DFT results

Q: What does r2SCAN meta-GGA give for Ba2HgTeO6 [C2/m]?
A: The ΔH_f is -1.93 eV/atom.

Q: What does r2SCAN meta-GGA give for Ni5Ir2Al5Si3 [R3m] (spin-paired calculation)?
A: The ΔH_f is -0.64 eV/atom.

Q: What does r2SCAN+rVV10 give for WZnGa2 [I4/mmm]?
A: The shear modulus μ is 114 GPa and the elastic modulus is 279 GPa.

Q: What does r2SCAN meta-GGA give for Zn6Al10B [R-3m]?
A: The magnetization M is 0.00 μ_B/atom.

Q: What does r2SCAN meta-GGA give for BST50 (BaSrTi2O6) [Fm-3m]?
A: The calculated density is 5.60 g/cm^3 and the E_coh is 6.44 eV/atom.

Task: estimate the r2SCAN meta-GGA result for the (010) surface of LiZn6Mo16TcO56 [P1].
Answer: E_surf 0.21 J m-2

Q: What does HSE06+D3 give for PtTeO3 [C2/m]?
A: The ΔH_f is -0.65 eV/atom.

Q: What does r2SCAN+rVV10 give for Cs2Rb2PdTe2Cl2 [Cmmm]?
A: The calculated density is 4.68 g/cm^3, the energy above the convex hull of competing phases is 11 meV per atom and the E_coh is 3.25 eV/atom.

Q: What does HSEsol give for CuCd26Se26At [F-43m]?
A: The magnetization M is 0.00 μ_B/atom.

Task: estimate the r2SCAN meta-GGA result for the (11-20) surface of Cu3Sn [P63/mmc] (remark: perhaps lowered by a distortion).
Answer: E_surf 1.10 J m-2

Task: estimate the r2SCAN meta-GGA result for WPd2Ag [P63/mmc].
Answer: ΔH_f 0.01 eV/atom

Task: estimate the r2SCAN meta-GGA result for Hf6Pd8Al3Sn3 [P-4m2].
Answer: magnetization M 0.00 μ_B/atom

Task: estimate the r2SCAN meta-GGA result for HgTi3S4 [P2].
Answer: largest atomic magnetic moment 0.87 μ_B, saturation magnetisation μ_0M_s 0.02 T and absolute value of the spin polarization at E_F 4 %

Q: What does an optimally tuned hybrid (PBE-based, with a spin-orbit correction) give for RbPSeS2 [Immm]?
A: The calculated E_g,dir − E_g,fund (OT hybrid functional) is 0.06 eV.

Q: What does r2SCAN+U, at the excited state's structure give for GdLuSiO5 [P21/c]?
A: The energy gap from the Ce³⁺ 5d level up to the bottom of the conduction band is 0.76 eV.

Q: What does HSE06 hybrid DFT give for Cs3LuH6 [I4/m]?
A: The ΔH_f is -0.33 eV/atom.